Compound, Space group, Method, Remark, ω_max(Γ) [cm^-1]
InCs2Sb, Amm2, GGA-PBEsol, without LO-TO splitting, 144